Within TASK, N on O's site near the interface of amorphous Al2O3 on amorphous InGaZn4O7 (2.2 Å into the amorphous InGaZn4O7 from interface 1, at a site bonded to 4 Zn) (remark: one site in one model; a metastable level in HSE06; the glass itself may hold the carrier; the same calculation in HSE06 missed its lab check) is found to have a (+1/0) charge transition level above the VBM of amorphous InGaZn4O7 of 0.13 eV.